PET-OMAD-S (machine-learned potential) run on intermetallic Ta₂NbW₃Al₂ [C2, no. 5] finished: arithmetic mean of the Voigt and Reuss shear moduli = 90.51 GPa, Hill-averaged Young's modulus = 236.1 GPa, max. Γ phonon freq. (computed cell) = 314.2 cm⁻¹, enthalpy of mixing ΔH_mix from the R32 end members Ta₃W₃Al₂ and Nb₃W₃Al₂ = -0.519 meV per atom, Hill-averaged Poisson ratio = 0.304, polycrystalline longitudinal sound velocity = 4.845 km/s